Os on Mo's site in free-standing monolayer 2H-MoS2 by DFT-HSE06 (remark: a hybrid suits the metal reservoir poorly; not checked against measurements) → formation energy for charge state q = 0, with μ_Os from hexagonal close-packed Os and μ_Mo from body-centered cubic Mo 3.30 eV
N-for-Te substitution in a freestanding 2H-phase MoTe₂ monolayer by rev-vdW-DF2 (remark: not checked against measurements) → E_f(q = 0), N₂ gas and solid Te references 0.69 eV
CH substituting for N in freestanding monolayer h-BN by r2SCAN+rVV10 (remark: not checked against measurements) → formation energy when neutral (from graphite, H2 gas and N2 gas) 2.82 eV
Cr-for-W substitution in a freestanding 2H-phase WS₂ monolayer by rev-vdW-DF2 (remark: a lower bound, as the guest's own compounds aren't counted; not checked against measurements) → formation energy at q = 0 under tungsten-rich conditions with body-centered cubic chromium as the Cr source 0.56 eV, formation energy at q = 0 under sulfur-rich conditions with body-centered cubic chromium as the Cr source -1.93 eV
Ti-for-W substitution in a freestanding 2H-phase WSe₂ monolayer by rev-vdW-DF2 (remark: not checked against measurements) → formation energy for charge state q = 0, with μ_Ti from hexagonal close-packed Ti and μ_W from body-centered cubic W -0.66 eV
Bi on Se's site in free-standing monolayer 2H-MoSe2 by DFT-HSE06 (remark: a lower bound, as the guest's own compounds aren't counted; not checked against measurements) → E_f(q = 0), Mo-rich, μ_Bi = μ(solid Bi) 1.18 eV, E_f(q = 0), Se-rich, μ_Bi = μ(solid Bi) 2.33 eV
Zn at the Ge site of monolayer GeS in its puckered, phosphorene-type phase (free-standing) by rev-vdW-DF2 (remark: a lower bound, as the guest's own compounds aren't counted; not checked against measurements) → E_f(q = 0), Ge-rich, μ_Zn = μ(hcp Zn) -0.38 eV, E_f(q = 0), S-rich, μ_Zn = μ(hcp Zn) -0.84 eV
free-standing 1T-PtSe₂ monolayer with Au at the Se site by DFT-HSE06 (remark: depends on the cell's size; a hybrid suits the metal reservoir poorly; not checked against measurements) → formation energy when neutral (from fcc Au and solid Se) 2.17 eV
Sn substituting for P in free-standing puckered monolayer black phosphorus by DFT-HSE06 (remark: depends on the cell's size; not checked against measurements) → formation energy when neutral (from α-Sn and black P) 1.17 eV, formation energy when neutral (with P from the monolayer itself and the rest from the elements) 1.18 eV
(CH)_Se in free-standing monolayer InSe by DFT-HSE06 (remark: a lower bound, as the guest's own compounds aren't counted; not checked against measurements) → charge-neutral formation energy, In-rich limit, C from graphite, H from the H₂ molecule 2.50 eV, charge-neutral formation energy, Se-rich limit, C from graphite, H from the H₂ molecule 3.79 eV
an adatom of Au on free-standing monolayer 1T-ZrS2 by DFT-HSE06 (remark: depends on the cell's size; not checked against measurements) → neutral-state formation energy with face-centred cubic gold as the reference phase 1.98 eV
vacancy of Se beside a vacancy of Se across the layer in free-standing monolayer SnSe (puckered) by rev-vdW-DF2 (remark: depends on the cell's size; not checked against measurements) → neutral defect formation energy relative to bulk Se 3.59 eV, formation energy at q = 0 under tin-rich conditions 2.22 eV, formation energy at q = 0 under selenium-rich conditions 3.59 eV